Simulation summary

* trigonal Nb₃VS₆Se₂ (P3m1, trigonal): DFT (LDA) (remark: doubtful: it includes the strain energy of another functional's geometry) enthalpy of formation -1.05 eV per atom
* orthorhombic AgAuAl₂S₄ (P222₁, orthorhombic): hybrid DFT (HSE06) (remark: doubtful: it includes the strain energy of another functional's geometry) enthalpy of formation -0.79 eV per atom